First-principles data

Task: estimate the LAK on r2SCAN geometries result for an O atom (bonded to 2 In and 2 Zn at 2.01 to 2.27 Å) in amorphous indium-zinc oxide (5:1 In:Zn) (defect-free, melt-quenched sample 5) (remark: such values missed their lab check; a learned potential made the glass).
Answer: quadrupole coupling C_Q of ¹⁷O 3.46 MHz

Task: estimate the r2SCAN meta-GGA result for an O atom (bonded to 1 Ga and 3 Zn; 2.83 Å from the defect) at an O vacancy with one H 3.9 Å away (charge -1; as H on metal; the missing O was bonded to 1 Ga and 3 Zn; the metals nearest to the vacant site are Zn at 1.5 Å, Zn at 1.6 Å, Zn at 1.8 Å, Zn at 2.0 Å and Zn at 3.3 Å) in amorphous gallium-zinc oxide (1:2 Ga:Zn) (remark: such values missed their lab check; a learned potential made the glass; metals trap two of the electrons, and in HSE06 such forms are almost never as stable as charge +1).
Answer: quadrupole coupling C_Q of ¹⁷O -1.64 MHz and field-gradient asymmetry η 0.12

Q: What does LAK on r2SCAN geometries give for an O atom (bonded to 1 In and 2 Ga at 1.84 to 2.04 Å) in amorphous In-Ga oxide (In:Ga = 1:5) (defect-free, quenched sample 3) (remark: such values missed their lab check; a learned potential made the glass)?
A: The quadrupole coupling C_Q of ¹⁷O is 4.68 MHz.

Task: estimate the r2SCAN with semicore states result for an O atom (bonded to 2 In and 2 Zn at 1.98 to 2.35 Å) in amorphous phase of In-Ga-Zn-O with 2:1:3 cation stoichiometry (defect-free, melt-quenched sample 7) (remark: such values missed their lab check; a learned potential made the glass).
Answer: quadrupole coupling C_Q of ¹⁷O 2.22 MHz

Q: What does r2SCAN meta-GGA give for an O atom (bonded to 2 Ga and 1 Zn; 3.13 Å from the defect) at an O vacancy (charge +2; the missing O was bonded to 3 Ga; nearest metals Ga at 1.7 Å, Ga at 2.4 Å, Ga at 2.7 Å, Ga at 2.9 Å and Ga at 3.2 Å) in amorphous Ga-Zn oxide (Ga:Zn = 5:1) (remark: such values missed their lab check; a learned potential made the glass)?
A: The quadrupole coupling C_Q of ¹⁷O is 6.30 MHz and the field-gradient asymmetry η is 0.73.

Task: estimate the LAK on r2SCAN geometries result for an O atom (bonded to 2 In and 2 Zn; 2.93 Å from the defect) at an O vacancy (charge +2; the missing O was bonded to 1 In and 3 Zn; nearest metals Zn at 2.1 Å, Zn at 2.3 Å, In at 2.6 Å, Zn at 2.9 Å and Zn at 2.9 Å) in amorphous indium-zinc oxide (1:2 In:Zn) (remark: such values missed their lab check; a learned potential made the glass).
Answer: quadrupole coupling C_Q of ¹⁷O -2.97 MHz

Task: estimate the LAK on r2SCAN geometries result for an O atom (bonded to 1 In and 3 Ga; 2.49 Å from the defect) at an O vacancy holding two H (charge 0; as two H on metals; the missing O was bonded to 1 In and 2 Ga; nearest metals Ga at 2.0 Å, Ga at 2.2 Å, In at 2.3 Å, Ga at 2.8 Å and Ga at 3.5 Å) in amorphous indium-gallium oxide (1:2 In:Ga) (remark: such values missed their lab check; a learned potential made the glass).
Answer: quadrupole coupling C_Q of ¹⁷O 1.36 MHz

Task: estimate the HSE06 on r2SCAN geometries result for an O atom (bonded to 3 In; 2.72 Å from the defect) at interstitial H (charge +1; as a hydroxyl; nearest metals Ga at 2.4 Å, In at 2.6 Å, Ga at 2.7 Å, In at 2.7 Å and Ga at 2.8 Å) in amorphous indium-gallium oxide (2:1 In:Ga) (remark: such values missed their lab check; a learned potential made the glass).
Answer: quadrupole coupling C_Q of ¹⁷O 2.62 MHz